Computed values

r2SCAN meta-GGA gives Al₄InP₅ (R3m) (at 3 GPa) a volume of 20.8 Å³ per atom.